Calculated properties

At the vdW-DF-C09 level, CsNaHgSe2 (space group I-4m2) shows an elastic modulus C13 of 14.52 GPa, an elastic modulus C33 of 29.39 GPa, an elastic modulus C44 of 12.85 GPa, a Hill-averaged Poisson ratio of 0.254, a polycrystalline longitudinal sound velocity of 2.681 km s⁻¹ and a transverse elastic wave velocity in the polycrystal of 1.539 km s⁻¹.
At the rVV10 level, the copper zirconium chloride Cu2ZrCl6 (space group R3, rhombohedral) shows an elastic modulus C13 of 9.49 GPa, an elastic modulus C33 of 32.25 GPa, an elastic modulus C44 of 5.39 GPa and a Hill-averaged Poisson ratio of 0.316.
At the DFT (PBEsol) level, BaFe2Si2N (space group I4/mmm, tetragonal) shows an elastic modulus C13 of 86.71 GPa, an elastic modulus C33 of 187.4 GPa, an elastic modulus C44 of 22.79 GPa, a max. atomic spin moment ms of 1.356 μB, a Hill-averaged Poisson ratio of 0.363 and a polycrystalline longitudinal sound velocity of 5.506 km s⁻¹.
At the DFT-LDA level, Rb2SBr4 (space group I4/mmm, tetragonal) shows an elastic modulus C13 of 9.75 GPa, an elastic modulus C33 of 24.46 GPa, an elastic modulus C44 of 10.02 GPa, a Hill-averaged Poisson ratio of 0.253, a polycrystalline longitudinal sound velocity of 2.708 km s⁻¹ and a transverse elastic wave velocity in the polycrystal of 1.558 km s⁻¹.